With r²SCAN, we obtain for BiAlO3 (I4/m) an incompressibility of 82 GPa. Calculations on Si4O7 (C2/c, no. 15) with r²SCAN yield an incompressibility of 119 GPa. Calculations on strontium calcium beryllium oxide (SrCaBe2O4) (Pc, no. 7) with r²SCAN+rVV10 yield an incompressibility of 127 GPa. With r²SCAN+rVV10, we obtain for SiAsSe (C2, no. 5) an incompressibility of 28 GPa. Calculations on YPtAl (Pnma) with r²SCAN yield an incompressibility of 121 GPa. Calculations on barium bismuth oxide (Ba2BiO) (I4/mcm, no. 140) with r²SCAN+rVV10 yield an incompressibility of 32 GPa. Calculations on Li2Ca2MgSn2Te6 (R-3m, no. 166) with r²SCAN+rVV10 yield an incompressibility of 41 GPa. With r²SCAN+rVV10, we obtain for tantalum molybdenum oxide (Ta2MoO8) (Cmcm, no. 63) an incompressibility of 160 GPa. With r²SCAN+U, we obtain for MoO(PO4) (Cc, no. 9) an incompressibility of 65 GPa. With r²SCAN, we obtain for BaSrCa4Ru8Si8 (Amm2, no. 38) an incompressibility of 45 GPa. Calculations on Ni16CrSi7O32 (P-43m, no. 215) with r²SCAN+U yield an incompressibility of 222 GPa. Calculations on scandium telluride (Sc11Te16) (P2/m, no. 10) with r²SCAN+rVV10 yield an incompressibility of 45 GPa.